Calculations on a substitutional Cd impurity at the In site (Cd_In) in In2GaAs2Sb (space group I-4m2) (1 in 10) with HSE06 yield a theoretical energy separation between the highest filled and lowest empty states of 0.000 eV.

Calculations on Sr2AlBiO6 (space group P21/c) with GW (G₀W₀@r2SCAN) yield a theoretical energy separation between the highest filled and lowest empty states of 2.937 eV.

Calculations on a substitutional Au impurity at the Sn site (Au_Sn) in tetragonal rutile tin dioxide (1 in 8) with vdW-DF yield a theoretical energy separation between the highest filled and lowest empty states of 0.000 eV.

With r2SCAN, we obtain for a substitutional Ru impurity at the Al site (Ru_Al) in zinc aluminate spinel (space group Fd-3m) (1 in 8) a theoretical energy separation between the highest filled and lowest empty states of 0.651 eV.